Simulation summary

compound, symmetry, method, maximum site-projected spin moment [μB]
K6MnTe4, "P63mc, hexagonal", r²SCAN+rVV10, 4.503